Calculated properties

CsCaBiBr6 (P-31c) by PET-MAD-S 1.6 (machine-learned potential) → heat of formation -1.75 eV/atom
Pd3Sn (P63/mmc) by DFT (r2SCAN) → heat of formation -0.47 eV/atom
TaNbSbO7F (Amm2) by TPSS (remark: doubtful: it includes the strain energy of another functional's geometry) → heat of formation -2.39 eV/atom
LiO2Cl (Cmcm) by DFT (LDA) (remark: doubtful: it relaxed to a cell whose proportions differ from the given one's by over 8%) → heat of formation -1.13 eV/atom
Cd4Zn2S3Se3 (C2/m) by DFT (r2SCAN) → heat of formation -0.63 eV/atom
CeRuAsO (P4/nmm) by MS1 → heat of formation -1.96 eV/atom
Al2TaC2 (C2/m), C2/m order by DFT-PBEsol → heat of formation 0.03 eV/atom
Zn8Sn (I4/mmm) by PET-OMat-S (machine-learned potential) → heat of formation 0.06 eV/atom